{"compound": "intermetallic CaCu2Ga", "space_group": "R-3m", "method": "r2SCAN", "Cu 3d PDOS per atom integrated over occupied states": 9.8, "normalized first moment of the occupied Cu 3d projected density of states about E_F [eV]": -3.32, "Ga 4s PDOS per atom integrated over occupied states": 1.4, "normalized first moment of the occupied Ga 4s projected density of states about E_F [eV]": -6.85, "Ga 4p PDOS per atom integrated over occupied states": 3.3, "normalized first moment of the occupied Ga 4p projected density of states about E_F [eV]": -2.64}
{"compound": "HfFeRuSi (hafnium iron ruthenium silicide)", "space_group": "F-43m", "method": "r2SCAN", "Si 3p PDOS per atom integrated over occupied states": 2.8, "centroid of the occupied Si 3p PDOS (E_VBM = 0) [eV]": -4.45}
{"compound": "elpasolite K2NaScF6", "method": "r2SCAN", "K 3p PDOS per atom integrated over occupied states": 6.0, "centroid of the occupied K 3p PDOS (E_VBM = 0) [eV]": -9.64, "Sc 3d PDOS per atom integrated over occupied states": 1.1, "centroid of the occupied Sc 3d PDOS (E_VBM = 0) [eV]": -1.64, "F 2p PDOS per atom integrated over occupied states": 5.7, "centroid of the occupied F 2p PDOS (E_VBM = 0) [eV]": -0.94}
{"compound": "intermetallic Rh3PtGa", "space_group": "C2/c", "method": "r2SCAN", "Rh 4d PDOS per atom integrated over occupied states": 8.2, "normalized first moment of the occupied Rh 4d projected density of states about E_F [eV]": -2.77, "Pt 5d PDOS per atom integrated over occupied states": 8.8, "normalized first moment of the occupied Pt 5d projected density of states about E_F [eV]": -3.97, "Ga 4s PDOS per atom integrated over occupied states": 1.1, "normalized first moment of the occupied Ga 4s projected density of states about E_F [eV]": -7.51}